Computed values

According to rev-vdW-DF2, parallel two-layer GaS with the top layer sliding from BccB to CaaC over an AbbA bottom layer (under +2% biaxial strain, stacking listed bottom to top, anions in uppercase) (remark: not checked against measurements) has an a (fixed at the monolayer value for the given strain) of 3.672 angstrom, a change in the electrostatic potential offset (upper vacuum plateau minus lower) of 22.0 mV, a switchable 2D polarization (half the absolute change in out-of-plane dipole moment per unit area) of 0.097 pC/m, an ideal interlayer shear strength of 307 MPa, a 2D elastic stiffness constant C11 of the monolayer of 74.1 N/m and a 2D elastic stiffness constant C12 of the monolayer of 14.3 N/m.
At the LDA level, a bilayer of WSiGeN4 (N-Ge-N-W-N-Si-N from the bottom) on WSiGeN4 (N-Si-N-W-N-Ge-N from the bottom) sliding from AbBcBbA BaAcAaB to AbBcBbA CbBaBbC stacking (sites labeled bottom to top, uppercase for anions and lowercase for cations) (remark: not checked against measurements) shows a lattice const. (fixed to the 1L value) of 2.932 angstrom, a sliding barrier (out of AbBcBbA BaAcAaB stacking) of 37.91 meV per unit cell, a sliding barrier per area (out of AbBcBbA BaAcAaB stacking) of 5.090 meV/Å², a sliding barrier (out of AbBcBbA CbBaBbC stacking) of 0.65 meV per unit cell and a peak interlayer shear stress (out of AbBcBbA BaAcAaB stacking) of 1076 MPa.
At the rev-vdW-DF2 level, Ga2SSe (GaSe structure) bilayer, layers ordered S-Ga-Ga-Se then Se-Ga-Ga-S going up, under AbbA BccB → AbbA CaaC sliding (sites labeled bottom to top, uppercase for anions and lowercase for cations) (remark: not checked against measurements) shows a lattice const. (fixed to the 1L value) of 3.693 angstrom, a change in the electrostatic potential offset (upper vacuum plateau minus lower) of 49.1 mV, a switchable 2D polarization (half the absolute change in out-of-plane dipole moment per unit area) of 0.217 pC/m, a 2D elastic stiffness constant C11 of the monolayer of 78.3 N/m and a 2D elastic stiffness constant C12 of the monolayer of 17.7 N/m.
According to r2SCAN+rVV10, an antiparallel bilayer of CdI2-type ZnCl2 on GaS sliding from AbbA BaC to AbbA CbA stacking (site order bottom to top, uppercase = anion, coherently strained layers) (remark: not checked against measurements) has an in-plane lattice constant of 3.559 angstrom, a biaxial strain in the GaS layer of -0.49 %, a biaxial strain of the CdI2-type ZnCl2 layer of 0.92 %, a change in the electrostatic potential offset (upper vacuum plateau minus lower) of 11.5 mV, a switchable 2D polarization (half the absolute change in out-of-plane dipole moment per unit area) of 0.051 pC/m and an interlayer binding energy (in AbbA BaC stacking) of 13.78 meV/Å².
According to rev-vdW-DF2, a bilayer of WSiGeN4 (N-Si-N-W-N-Ge-N from the bottom) on MoSi2N4 sliding from AbBcBbA BaAcAaB to AbBcBbA CbBaBbC stacking (site order bottom to top, uppercase = anion, coherently strained layers) (remark: not checked against measurements) has an in-plane lattice constant of 2.930 angstrom, a change in the electrostatic potential offset (upper vacuum plateau minus lower) of 0.3 mV, a switchable 2D polarization (half the absolute change in out-of-plane dipole moment per unit area) of 0.001 pC/m and a peak interlayer shear stress (out of AbBcBbA BaAcAaB stacking) of 1196 MPa.
At the optB86b-vdW level, a bilayer of SnSSe (S-Sn-Se from the bottom) on SnSe2 sliding from AbC AbC to AbC BcA stacking (sites lettered from the bottom, anions in capitals, strained to a common lattice) (remark: not checked against measurements) shows an in-plane lattice constant of 3.789 angstrom, a change in the electrostatic potential offset (upper vacuum plateau minus lower) of 102.8 mV and a switchable 2D polarization (half the absolute change in out-of-plane dipole moment per unit area) of 0.455 pC/m.